Computed values

Compound & Symmetry & Case & Method & Remark & Result \\
\hline
pyrochlore-type Sc2Si2O7 & - & silicon self-interstitial, at the defect's most favorable μ limit & r2SCAN with HSE06 band edges & - & ΔE_f(q = +2) with the Fermi energy at the VBM -0.70 eV \\
WMo2Te6 & P3m1 & - & HSE06 + SOC & - & c-axis electrical conductivity per relaxation time σ/τ of the undoped material at 600 K 0.00026 ×10¹⁸ per Ω m s; c-axis electrical conductivity per relaxation time σ/τ of the undoped material at 900 K 0.0061 ×10¹⁸ per Ω m s \\
CaB12H12 & C2/c & p-type conduction & r2SCAN + SOC & The holes are so heavy that they may hop rather than move in bands, which the calculation assumes & maximum power factor divided by relaxation time at 300 K 9.8 ×10¹⁰ W/(m K² s); maximum power factor divided by relaxation time at 600 K 13 ×10¹⁰ W/(m K² s); maximum power factor divided by relaxation time at 900 K 13 ×10¹⁰ W/(m K² s) \\
SrAg2SiSe3S & P1 & - & r2SCAN+rVV10 & - & root mean square displacement (RMSD) of Si along the crystallographic a axis at 298 K 0.100 Å; square root of the b-axis mean-square displacement of Si at 298 K 0.100 Å; √⟨u_c²⟩ of Si at 298 K 0.101 Å; root mean square displacement (RMSD) of Se along the crystallographic a axis at 298 K 0.121 Å; square root of the b-axis mean-square displacement of Se at 298 K 0.116 Å; √⟨u_c²⟩ of Se at 298 K 0.113 Å \\
B2AsP & I-42d & - & r2SCAN + SOC & - & thermopower of the undoped material at 600 K assuming DOS-proportional scattering -3 μV K⁻¹ \\
Cu2WO4 (copper tungsten oxide) & P-1 & tantalum-on-tungsten substitution, 2i Wyckoff site with reduced coordinates (0.49, 0.07, 0.82) & r2SCAN with HSE06 band edges & further charges may be stable & acceptor ionization energy (0/-1) 0.53 eV; (0/-1) defect level below the bottom of the conduction band 1.80 eV \\
NiIr3B3 (nickel iridium boride) & R-3 & - & r2SCAN & - & size of the Ir NMR quadrupolar coupling C_Q 283 MHz; position of the highest-frequency peak in the iridium NQR spectrum 158 MHz \\
KAuTe (potassium gold telluride) & Pmma & - & r2SCAN+rVV10 & - & EFG V_zz (Au) -40.3 ×10²¹ V/m²; η_Q(Au) 0.56 \\
La-Co-Au compound La8Co3Au2 & C2/m & 197Au Mössbauer spectroscopy & r2SCAN & - & gold quadrupole splitting Δ 0.78 mm/s; EFG V_zz (Au) 7.16 ×10²¹ V/m²; η_Q(Au) 0.41 \\
Ba2Mn2S5 (barium manganese sulfide) & C2/m & - & r2SCAN + SOC & - & Mn orbital magnetic moment (spin quantization axis along b) 0.004 Bohr magnetons; μ_orb of Mn (spins ∥ [2 0 −1]) 0.000 Bohr magnetons \\
In(101)/rock salt-structured KBr(001) stack & - & - & r2SCAN+rVV10 & - & equilibrium interfacial distance d_0 3.48 Å \\
I4/mmm WSi2(001) on R-3m CuRhO2(10-14) & - & - & r2SCAN+rVV10 & - & interfacial dipole -0.99 eV \\
MgAu(SeO3)2 & C2/m & - & r2SCAN & - & size of the Au NMR quadrupolar coupling C_Q 298 MHz; position of the highest-frequency peak in the gold NQR spectrum 150 MHz \\
margarite-2M1 (CaAl4Si2O10(OH)2) & - & p-type conduction & r2SCAN + SOC & The holes are so heavy that they may hop rather than move in bands, which the calculation assumes & maximum power factor divided by relaxation time at 300 K 5.8 ×10¹⁰ W/(m K² s); maximum power factor divided by relaxation time at 600 K 5.6 ×10¹⁰ W/(m K² s); maximum power factor divided by relaxation time at 900 K 5.7 ×10¹⁰ W/(m K² s) \\
Zr2SeS3 & C2/m & zirconium self-interstitial & HSE06 & - & (+1/0) defect level above the top of the valence band 1.33 eV; donor ionization energy (+1/0) 0.01 eV \\
V-Pd-Au compound VPd5Au2 & Pbam & - & r2SCAN & - & size of the Au NMR quadrupolar coupling C_Q 88.6 MHz; position of the highest-frequency peak in the gold NQR spectrum 44.4 MHz \\